clean (-111)-oriented monoclinic HfO2 surface, F atom (in F5W; bonded to W, and to Hf of the surface; F-W 2.13 Å, F-surface Hf 2.17 Å) of the adsorbed product of the step WF6 → WF5* + F*, adsorption density 0.76 nm⁻²
functional: HSE06 ΔSCF on r2SCAN+rVV10 geometries
remark: its lab check passed, but had no case like this; the product may have lower forms
E_B(F 1s) (adsorbate-free surface E_vac = 0, calibrated to one experimental line): 690.36 eV